Calculated properties

According to DD-r2SCAN, a Hf–Hf defect pair (HfAl–HfAl) in theta-aluminum oxide (C2/m, no. 12) (charge-state-specific ground-state geometry) (remark: not checked against measurements) has a relaxation volume (charge 0) of 20.9 Å³, a slope of the formation energy with tensile biaxial strain in the (001) plane (charge 0) of -462 meV/% and a slope of the formation energy with tensile strain under uniaxial stress along [100] (charge 0) of -55 meV/%.
At the r2SCAN level, Zn on Si's site next to interstitial H in diamond cubic Si (Fd-3m) (in its lowest form at each charge) shows a relaxation volume (charge 0) of 9.9 Å³, a slope of the formation energy with tensile biaxial strain in the (001) plane (charge 0, minimum over orientations) of -84 meV/%, a slope of the formation energy with tensile biaxial strain in the (001) plane (charge 0, maximum over orientations) of -71 meV/%, a slope of the formation energy with tensile strain under uniaxial stress along [110] (charge 0, minimum over orientations) of -67 meV/% and a slope of the formation energy with tensile strain under uniaxial stress along [110] (charge 0, maximum over orientations) of 1 meV/%.